DFT results

## Cd7S3SeTe3 (R3m, no. 160), neutral vacant Te site (site 1 of 3), 42-atom cell
HSE12 results
calculated widest gap in the density of states around E_F: 0.812 eV
calculated energy separation between the highest filled and lowest empty states: 0.812 eV